DFT results

rev-vdW-DF2 run on Rh(100) with adsorbed CH₂CHCHCH₂ (remark: this method missed its lab check) finished: adsorption energy E_ads (negative = bound) = -2.72 eV, formation energy referenced to gas-phase CH₄ and H₂ = 2.05 eV
HSE06-D3//r2SCAN+rVV10 run on iPrOH adsorbed on bare wurtzite ZnO(10-10), coverage 0.75 × 10¹⁴ cm⁻², molecular state finished: adsorption energy (negative if bound) = -1.57 eV
r2SCAN+rVV10//rev-vdW-DF2 run on cyclo[C(CCH2)CHCHCHCH] adsorbed on Ni-terminated δ-Ni2Si(100) (axes b < a < c) precovered with 15.3 Si per nm², surface cell area 1.05 nm² (remark: the same calculation in rev-vdW-DF2 missed its lab check on clean surfaces; the surface itself rearranges) finished: adsorption energy E_ads (negative = bound) = -2.66 eV, ΔΔE_ads vs. clean surface (positive = weaker binding) = 0.67 eV
optB88-vdW//rev-vdW-DF2 run on chd adsorbed on Ir(111) precovered with 1.9 (Cp) per nm², 1.61 nm² cell, chd: 1,3-cyclohexadiene (remark: the same calculation in rev-vdW-DF2 missed its lab check on clean surfaces; the layer has a lower arrangement that the search missed) finished: adsorption energy E_ads (negative = bound) = -2.06 eV
rev-vdW-DF2 run on Si(OEt)4 adsorbed on bare Cu(100), coverage 0.99 per nm², intact (remark: the same calculation in r2SCAN+rVV10 missed its lab check) finished: adsorption energy (negative if bound) = -1.10 eV
r2SCAN+rVV10//rev-vdW-DF2 run on Mo(CH2CHCH2)Cp(CO)2 adsorbed on Mo(110) precovered with 9.1 O per nm², 1.75 nm² cell (remark: the same calculation in rev-vdW-DF2 missed its lab check on clean surfaces) finished: adsorption energy E_ads (negative = bound) = -3.94 eV
HSE06-D3//r2SCAN+rVV10 run on N2 adsorbed on a free monolayer of WS2, coverage 0.72 per nm², intact (remark: not checked against measurements) finished: adsorption energy (negative if bound) = -0.15 eV
ωB97M-V//r2SCAN+rVV10 run on NO on the Ge(100)-(2×1):H surface, one H on every dimer atom, coverage 0.78 × 10¹⁴ cm⁻², molecular state (remark: not checked against measurements; at best metastable, as a reacted form is lower in r2SCAN+rVV10) finished: adsorption energy (negative if bound) = -0.15 eV
r2SCAN+rVV10//rev-vdW-DF2 run on IrCl(CO)₃ adsorbed on Si-terminated IrSi(011) (axes b < a < c) with 7.6 Si per nm² adsorbed beforehand, surface cell area 1.57 nm² (remark: the same calculation in rev-vdW-DF2 missed its lab check on clean surfaces; an adsorbed state may be short-lived; it may split as it lands) finished: adsorption energy E_ads (negative = bound) = -3.39 eV, ΔΔE_ads vs. clean surface (positive = weaker binding) = 0.05 eV
ωB97M-V//r2SCAN+rVV10 run on SiMe3Cl adsorbed on hydroxylated monoclinic ZrO2(001), with 7.5 bridging OH per nm², coverage 0.93 × 10¹⁴ cm⁻², molecular state (remark: not checked against measurements; at best metastable, as a reacted form is lower in r2SCAN+rVV10) finished: adsorption energy (negative if bound) = -0.69 eV
r2SCAN+rVV10 run on CF3 adsorbed on hydroxylated anatase TiO2(001), with 4.7 terminal OH per nm², coverage 0.78 per nm², intact (remark: not checked against measurements; a self-trapped state could be lower; the gap nearly closes, so it's sensitive to the cell and method; the real surface's reconstruction is left out; at best metastable, as a reacted form is lower in r2SCAN+rVV10; a bond of the surface opens) finished: adsorption energy (negative if bound) = -2.07 eV
r2SCAN+rVV10//rev-vdW-DF2 run on Co(tmeda)Cl2 adsorbed on Co/Si-terminated CoSi(100) precovered with 10.2 H per nm², 1.56 nm² cell, tmeda: tetramethylethylenediamine (remark: the same calculation in rev-vdW-DF2 missed its lab check on clean surfaces; the slab's lower magnetic state isn't used) finished: adsorption energy E_ads (negative = bound) = -0.81 eV
rev-vdW-DF2//r2SCAN+rVV10 run on PH₃ adsorbed on clean zinc-blende ZnS(110), coverage 0.82 × 10¹⁴ cm⁻², molecular state (remark: the same calculation in r2SCAN+rVV10 missed its lab check) finished: adsorption energy (negative if bound) = -0.69 eV
rev-vdW-DF2//r2SCAN+rVV10 run on WCl₆ on Si(100)(2×1) with a single OH and a single H on each dimer, the OH groups aligned on one side of the row, coverage 0.85 × 10¹⁴ cm⁻², molecular state (remark: not checked against measurements; its spin isn't that in which it was relaxed; the gap nearly closes, so it's sensitive to the cell and method; the surface is metastable, as it has a lower form; at best metastable, as a reacted form is lower in r2SCAN+rVV10) finished: adsorption energy (negative if bound) = -0.73 eV
r2SCAN+rVV10//rev-vdW-DF2 run on Cu(P(CH3)3)(acac) adsorbed on Al-terminated θ-CuAl2(001) precovered with 21.9 Cu per nm², 1.83 nm² cell, acac: acetylacetonate (remark: the same calculation in rev-vdW-DF2 missed its lab check on clean surfaces; the surface itself rearranges; a bond is so stretched that an adsorbate may be little more than its pieces; the layer rearranges into a lower form than its reference; an adsorbed state may be short-lived; it may split as it lands; the layer is metastable) finished: adsorption energy E_ads (negative = bound) = -3.60 eV
RPBE-D3//r2SCAN+rVV10 run on HNMe2 adsorbed on GaN(10-10), with one F on each top Ga and one H on each top N, coverage 1.01 × 10¹⁴ cm⁻², molecular state (remark: not checked against measurements) finished: adsorption energy (negative if bound) = -0.88 eV
r2SCAN+rVV10 run on H₂ on fluorinated r-SnO₂(110) with terminal and bridging F densities of 4.7 and 4.7 nm⁻², coverage 0.78 × 10¹⁴ cm⁻², molecular state (remark: not checked against measurements; depends on the slab's thickness) finished: adsorption energy (negative if bound) = -0.08 eV
RPBE//rev-vdW-DF2 run on Mo(CO)₆ adsorbed on the (110) facet of Mo₅Si₃ with Si as the terminating layer (remark: the same calculation in rev-vdW-DF2 missed its lab check) finished: adsorption energy E_ads (negative = bound) = 0.19 eV, formation energy (reference phases: Mo(s), CH₄(g), H₂O(g), H₂(g)) = 11.95 eV
rev-vdW-DF2 run on cyclo-C(CH₂CH₃)CH₂CH₂CH₂CH adsorbed on the Co/Si-terminated CoSi₂(110) surface (remark: this method missed its lab check) finished: adsorption energy E_ads (negative = bound) = -1.20 eV, formation energy referenced to gas-phase CH₄ and H₂ = 4.68 eV
RPBE-D3//r2SCAN+rVV10 run on SiH(NMe2)3 adsorbed on hydroxylated monoclinic HfO2(001), with 7.6 bridging OH per nm², coverage 0.95 × 10¹⁴ cm⁻², molecular state (remark: not checked against measurements) finished: adsorption energy (negative if bound) = -0.98 eV
rev-vdW-DF2//r2SCAN+rVV10 run on dicobalt hexacarbonyl tert-butylacetylene adsorbed on bare InP(110), coverage 0.68 per nm², intact (remark: the same calculation in r2SCAN+rVV10 missed its lab check) finished: adsorption energy (negative if bound) = -0.69 eV
rev-vdW-DF2//r2SCAN+rVV10 run on MgCp2 adsorbed on hydroxylated α-Al2O3(0001), with 15.3 bridging OH per nm², coverage 0.73 × 10¹⁴ cm⁻², molecular state (remark: not checked against measurements; partly dissociated, with a bond stretched by over 18%) finished: adsorption energy (negative if bound) = -1.12 eV
HSE06-D3//r2SCAN+rVV10 run on H₂ over fluorinated c-In₂O₃(111) (bixbyite, 3.4 F_br per nm²), coverage 0.56 × 10¹⁴ cm⁻², molecular state (remark: not checked against measurements) finished: adsorption energy (negative if bound) = -0.16 eV
HSE06-D3//r2SCAN+rVV10 run on SiHMe3 adsorbed on bare hexagonal La2O3(0001), coverage 0.83 × 10¹⁴ cm⁻², molecular state (remark: not checked against measurements; at best metastable, as a reacted form is lower in r2SCAN+rVV10) finished: adsorption energy (negative if bound) = -0.69 eV